Simulation summary

- dissociation of TiF4* into TiF3* and F* on the Al-terminated Al3Ti(110) surface precovered with 17.1 Al atoms/nm², 1.4 nm² cell: harmonic transition-state theory on optB88-vdW//rev-vdW-DF2 (remark: the same calculation in rev-vdW-DF2 missed its lab check on clean surfaces' barriers; a structure isn't fully relaxed; DFT didn't follow the whole path; may be too fast, as any rise to the separated fragments isn't counted) lg(k_fwd/s⁻¹) at 200 °C 11.3, lg(k_fwd/s⁻¹) at 300 °C 11.4, lg(k_fwd/s⁻¹) at 400 °C 11.5, reactive sticking coefficient at 300 °C (log10) 0.0
- the reaction CH3CH2I* → CH2CH2I* + H* on Mo(110) precovered with 10.7 O per nm², 1.12 nm² cell: r2SCAN+rVV10//rev-vdW-DF2 (remark: not checked against measurements; the layer rearranges into a higher form than its reference, and a lower one may exist; the layer rearranges into a lower form than its reference; the layer has a lower arrangement that the search missed) energy change of the surface reaction, each species adsorbed on its own 0.25 eV
- amorphous GaZnO_x (Ga/Zn = 1/5), Zn atom (bonded to 4 O; 3.06 Å from the defect) at interstitial H (charge +1; as a hydroxyl; nearest metals Zn at 2.4 Å, Zn at 2.6 Å, Zn at 3.1 Å, Ga at 3.1 Å and Zn at 3.1 Å): HSE06 on r2SCAN geometries (remark: such values missed their lab check; a learned potential made the glass) ⁶⁷Zn quadrupolar coupling constant C_Q 16.0 MHz
- InSb (F-43m) with P replacing 3.12% of the Sb atoms (4.5×10²⁰ cm⁻³), periodic array of neutral dopants, at the undoped r2SCAN+rVV10 lattice, no spin-orbit coupling: TASK on r2SCAN geometries (remark: not checked against measurements) scattering potential of the dopant for conduction electrons (product of cell volume and r.m.s. matrix element, wave vector change 0.83 Å⁻¹, 0.74 eV from the band edge) 140 eV Å³
- (101) surface of α-cristobalite SiO2 with 4.9 Q³ silanols/nm², band of the Si-O stretch of O bonded to Hf and Si (mixed with the Hf-O stretch of O bonded to Hf and Si; one mode per cell) at the reacting site before the step O-HfCl3* + MeNH2 → O-HfCl2(NHMe)* + HCl (earlier: HfCl4 binds at O-H and loses Cl as HCl), 1.6 nm² cell: DFT-PBEsol (remark: not checked against measurements; rough, from few k-points) infrared intensity per cell, sum of the two in-plane polarizations 240 km/mol
- subsurface phosphorus occupying an interstitial position in Ti(0001), 1.9 P atoms/nm², most stable site 2.15 to 4.3 Å deep: rev-vdW-DF2 (remark: magnetic, but relaxed without spin; a whole plane shifted sideways, so it may depend on the slab's size) ν_min(P) (lowest of 3 modes, fixed host) 268 cm⁻¹, ν_mid(P) (middle of 3 modes, fixed host) 346 cm⁻¹, vibrational wavenumber of P in the frozen host (highest of its three modes) 389 cm⁻¹
- amorphous InZnO_x (In/Zn = 1/2), Zn atom (bonded to 4 O; 2.50 Å from the defect) at interstitial H (charge +1; as a hydroxyl; nearest metals Zn at 2.3 Å, Zn at 2.5 Å, In at 2.7 Å, In at 2.7 Å and In at 2.7 Å): DFT-r2SCAN (remark: such values missed their lab check; a learned potential made the glass) ⁶⁷Zn quadrupolar coupling constant C_Q -10.7 MHz, electric field gradient asymmetry parameter 0.65
- HfO2/SiO2/Si(001), Si atom (bonded to 1 O at 1.67 Å, 1 N at 1.71 Å and 2 Si at 2.30 to 2.32 Å; bonded to the added N; 0.7 Å into the Si from the Si/SiO2 interface at the channel's upper face) at a Si dangling bond (backed by two Si and one O) with added NH2 (charge 0; 0.2 Å into the amorphous SiO2 from the Si/SiO2 interface at the channel's upper face) in a stack: r2SCAN ΔSCF on HSE06 geometries (remark: atoms' shifts narrowly missed their lab check; one small model of the interface; the frozen core made Si's shifts 12% too large in test molecules) ΔBE (Si 2p, same atom, with defect minus without) 0.14 eV
- Ga2O3 in the amorphous phase, Ga atom (bonded to 5 O; 3.07 Å from the defect) at interstitial H (charge -1; as a hydroxyl; nearest metals Ga at 2.5 Å, Ga at 2.5 Å, Ga at 2.7 Å, Ga at 2.9 Å and Ga at 3.1 Å): HSE06 on r2SCAN geometries (remark: such values missed their lab check; a learned potential made the glass; metals trap two of the electrons) ⁷¹Ga quadrupole coupling C_Q (eQV_zz/h) 25.5 MHz
- β-Si3N4 (P63/m), C-C pair (C_Si–C_N), in its lowest form at each charge: DFT-HSE06 (remark: not checked against measurements) hydrostatic strain-induced shift in formation energy for charge state q = -3 at ΔV/V = -1.5%, with EF at the valence band maximum 114 meV, hydrostatic strain-induced shift in formation energy for charge state q = -3 at ΔV/V = +1.5%, with EF at the valence band maximum -138 meV, E_form(ε_biax = -2%) − E_form(ε_biax = 0), (001) plane, q = -3, EF = EV 63 meV, formation enthalpy change of the defect in charge state -3 with uniaxial loading along [100] to -1% strain, preferred orientation, Fermi energy at the valence-band edge -72 meV, formation enthalpy change of the defect in charge state -3 with uniaxial loading along [100] to +1% strain, preferred orientation, Fermi energy at the valence-band edge -119 meV
- 4H-SiC, H-As pair (H_i–As_Si), on the quasi-cubic site of Si, net spin 1 μB at charge +1 and 0 μB at charge 0, in a metastable form at charge +1: DFT-HSE06 (remark: one charge is never the lowest (negative U); such energies were too low in their lab check) vertical photoluminescence energy for electron capture at charge +1 1.88 eV, vertical photoionization energy for electron emission from charge state 0 3.04 eV, vertical optical emission energy, defect to valence band, charge 0 before capture 0.10 eV, E_opt (vertical), hole photoionization to the valence band from charge +1 1.26 eV
- AlN(10-10), with one NH2 on each top Al and one H on each top N, band of the wag of NH2 bonded to Al (mixed with the torsion of NH2 bonded to Al; 5 modes per cell) at the reacting site before the step N-H* + MoO2Cl2 → N-MoO2Cl* + HCl, 0.9 nm² cell: rev-vdW-DF2 (remark: not checked against measurements; less sure, as it couples to atoms that were held) IR intensity per cell from the dynamic dipole normal to the surface 3.7 km/mol